formula & case & functional & remark & Zn 1s XPS binding energy shift (initial-state approximation) referenced to the mean of all Zn sites in the defect-free film [eV] & initial-state Zn 1s core-level binding energy shift relative to the same atom in the defect-free structure [eV] \\
\hline
amorphous oxide of In and Zn in the atomic ratio 1:5 & Zn atom (bonded to 4 O; 3.94 Å from the defect) at interstitial H (charge +1; as a hydroxyl; nearest metals In at 2.5 Å, Zn at 2.5 Å, Zn at 2.6 Å, Zn at 2.8 Å and Zn at 2.8 Å) & r2SCAN & not checked against measurements; a learned potential made the glass; includes a lasting rearrangement of the glass; without the cell's charged background, about 0.2 eV higher per unit of positive charge; with the core hole its sign may differ & 0.12 & -0.09 \\